- amorphous phase of Si2N2O, reaction Si-O + HCl → Si-Cl + H-O of one molecule with one Si-O bond, at one 1.63 Å bond picked for a low transition state and for a low product, with the attacked Si bonded to 3 O and 1 N, and the leaving O to 2 Si at an angle of 120° to the bond, at the transition state: r²SCAN+rVV10 (remark: a learned potential made the glass; the attacked bond doesn't fully break) imaginary wavenumber with the rest of the glass held still 9 cm-1, distance from the attacked Si to the leaving O 1.74 Å, distance from the attacked Si to the molecule's Cl 2.84 Å, distance from the molecule's Cl to the transferred H 1.66 Å, distance from the leaving O to the transferred H 1.10 Å
- dissociative electron capture by gaseous GeH2Cl to give GeH2⁻ and atomic chlorine: ωB97M-V//ωB97X-D3(BJ) (remark: not checked against measurements) thermochemical threshold energy at 0 K 1.97 eV
- gas-phase reaction Si(vinyl)F3 → SiHF3 + C2H2: PBE0-D3(BJ) magnitude of the transition state's imaginary frequency 711 cm-1, C-H distance in the transition state (breaking bond) 1.632 Å, Si-C distance in the transition state (breaking bond) 2.080 Å, Si-H distance in the transition state (forming bond) 1.547 Å
- Au (space group Fm-3m), substitutional Ti impurity: RPBE + defect scattering theory (remark: it's magnetic in only some functionals) residual resistivity in the dilute limit 12.6 μΩ cm per at.%
- CoAl (space group Pm-3m), F bound to the Al vacancy, 4 Al and 1 Co around F, one Co hop giving V_Co + Co_Al, vacancy E_f included, F uptake from HF with H2 evolution, removed Al relative to its elemental phase: PBEsol on rescaled r²SCAN geometries (remark: not checked against measurements; run without spin, though r2SCAN would give the crystal moments; run without spin, though it lies lower with spin) solution energy (without zero-point energy) 4.55 eV, solution energy (with zero-point energy from r2SCAN) 4.47 eV
- ZrAl (space group Cmcm), off-center N_Al: RPBE + defect scattering theory (remark: not checked against measurements; may depend on the cell's size) residual resistivity in the dilute limit (averaged over directions) 65.1 μΩ cm per at.%
- the gas-phase dissociative ionization e⁻ + n-C6H14 → CH3CHCH2CH2CH2CH3 + H⁺ + 2 e⁻, parent molecule: hexane: ωB97M-V//ωB97X-D3(BJ) thermochemical threshold energy at 0 K 17.61 eV
- gas-phase reaction CH3CH2NHCH3 → CH3CH2NH + CH3: ωB97M(2)//PBE0-D3(BJ) (remark: not checked against measurements) reaction enthalpy at 298 K 344.8 kJ/mol
- fluorinated wurtzite ZnO(10-10) with 11.9 F/nm², reaction Zn* + 2 F* + 2 Hhfac(g) → Zn vacancy + Zn(hfac)2(g) + 2 HF(g) at a top Zn atom (originally bonded to 4 F and 1 O), 1.34 nm² slab cell: ωB97M-V//r²SCAN+rVV10 (remark: r2SCAN+rVV10 missed its lab check on which materials etch; a structure isn't fully relaxed; the surface is metastable, as it has a lower form) overall reaction energy per atom removed 1.35 eV
- SiO2 on Si(001), Si dangling bond (backed by three Si, a model of the Pb1 centre) near the interface, 0.6 Å into the Si from interface 2, total charge 0, reaction: Si-H + H2O → Si-OH + H2: RPBE (remark: one path at one site in one model; not checked against measurements) energy of the initial state relative to the neutral passivated site alone and H2O in the gas 0.66 eV, energy of the transition state relative to the neutral passivated site alone and H2O in the gas 2.06 eV
- AlClI2* → AlClI* + I* on Al/Sc-terminated Al3Sc(111): harmonic transition-state theory on rev-vdW-DF2 (remark: this method missed its lab check on barriers) log10 of the forward rate constant in s⁻¹ (200 °C) 11.9, log10 of the forward rate constant in s⁻¹ (300 °C) 12.0, log10 of the forward rate constant in s⁻¹ (400 °C) 12.1, log10 of the backward rate constant in s⁻¹ (300 °C, per site at unit coverages) 10.7, log10 of the reaction probability per collision from the gas (300 °C) 0.0
- Mg in place of one Ti atom 1.3 Å below the Al-terminated γ-TiAl(110) surface, indices of the four-atom cell: r²SCAN+rVV10 on rescaled rev-vdW-DF2 geometries (remark: the same calculation in rev-vdW-DF2 missed its lab check on pure metals; the slab may have a lower magnetic state) substitution energy (Mg taken from solid Mg, Ti returned to solid Ti) 0.79 eV, segregation energy (from the like site 4.2 Å deep, negative if this site is favored) -0.09 eV
- bare C54-phase TiSi2(001), reaction Mo(NMe2)4 → C8H23MoN4* + H* (by C-H scission; Mo(NMe2)4 = tetrakis(dimethylamido)molybdenum), in-plane cell area 1.57 nm²: rev-vdW-DF2//r²SCAN+rVV10 (remark: not checked against measurements; other bonds change too; the slab has a lower form) reaction energy (from the separated reactants to the adsorbed products) -3.78 eV
- MoC (space group P-6m2), Cu on C's site: r²SCAN Bader charge of Cu -0.37 e, magnetic moment of Cu 0.0 μB, relaxation volume 9.2 Å³, shortest Cu-Mo distance 2.32 Å, shortest Cu-C distance 2.80 Å
- gas-phase dissociation Ru(cod)(CO)2 → Ru(cod)(CO) + CO, cod: 1,5-cyclooctadiene: r²SCAN-D4//ωB97X-D3(BJ) (remark: not checked against measurements) bond dissociation energy at 0 K 2.03 eV
- Rh(CH2CHCHCH2)Cp adsorbed on Rh(211): detailed balance with unit sticking on r²SCAN+rVV10//rev-vdW-DF2 (remark: the same calculation in rev-vdW-DF2 missed its lab check on binding energies; the slab's lower magnetic state isn't used) log10 of the desorption rate constant in s⁻¹ (200 °C) -29.4, log10 of the desorption rate constant in s⁻¹ (300 °C) -21.2, log10 of the desorption rate constant in s⁻¹ (400 °C) -15.5
- amorphous oxide with a metal composition of In:Ga:Zn = 2:1:1, O atom (bonded to 2 In and 1 Ga; 2.91 Å from the defect) at an O vacancy (charge 0; the missing O was bonded to 1 In, 1 Ga and 1 Zn; nearest metals Ga at 1.5 Å, In at 1.9 Å, Zn at 2.5 Å, Ga at 3.4 Å and Zn at 3.5 Å): r²SCAN (remark: not checked against measurements; a learned potential made the glass; with the core hole its sign may differ) initial-state O 1s binding-energy shift (relative to its element's mean in the defect-free film) -0.14 eV, initial-state O 1s binding-energy shift (relative to the same atom without the defect) -0.23 eV
- gaseous dichlorobis(cyclopentadienyl)zirconium (ZrCp2Cl2), Zr atom (bonded to 2 Cl and 10 C), in the isolated-molecule limit: r²SCAN+rVV10 bond length Zr-Cl 2.42 Å, shortest bond length Zr-C 2.51 Å, longest bond length Zr-C 2.55 Å
- NH2/NH-terminated β-Si3N4(0001) with 6.0 NH2 nm⁻² and 6.0 NH nm⁻², Ti atom (bonded to 4 I, and to N of the surface) of intact adsorbed TiI4, areal coverage of 0.67 per square nanometer: r²SCAN ΔSCF on r²SCAN+rVV10 geometries (remark: not checked against measurements; a bond of the surface opens; less sure, as electrons probably drifted into a level that the hole pulls down; less sure for a transition metal in a compound) core-level Ti 2p3/2 binding-energy shift (relative to Ti bonded to 4 I in gaseous titanium tetraiodide) -3.04 eV, final-state (screening) part of the Ti 2p3/2 shift (relative to Ti bonded to 4 I in gaseous titanium tetraiodide) -1.12 eV
- an adatom of W on free-standing monolayer WS2 (2H) under 2% biaxial tension: r²SCAN+rVV10 most stable charge with Fermi level in mid gap 0.00 e
- pre-reaction complex of the gas-phase ligand exchange AlCl3 + SiH3N(CH3)2 → Al(N(CH3)2)Cl2 + SiH3Cl, calculated as a singlet: ωB97X-D3(BJ) Si-Cl distance (bond that the reaction forms) 3.39 Å, Si-Cl Mayer bond order (bond that the reaction forms) 0.05
- CuAu-I ordered In0.5Ga0.5As (space group P-4m2), O(i) diffusion, an ordered alloy, path: the lowest for long-range travel within one plane, charge 0: r²SCAN (remark: not checked against measurements) migration barrier 1.50 eV
- the gas-phase ion-pair formation e⁻ + SiCl2Br → SiClBr⁺ + Cl⁻ + e⁻: B2GP-PLYP-D3(BJ)//ωB97X-D3(BJ) (remark: not checked against measurements) thermochemical threshold energy at 0 K 8.65 eV
- amorphous SiO2 surface with 4.1 OH groups per square nanometer, reaction O-H* + InMe3 → O-InMe2* + CH4 (first ligand exchange), A_cell = 1.45 nm²: transition-state theory on RPBE//r²SCAN+rVV10 (remark: r2SCAN+rVV10 missed its lab check on barriers; one patch of a glass that a learned potential made) log10 of the rate of crossing the barrier in s⁻¹ (from the gas at 1 Torr, per free site, 400 °C) -3.2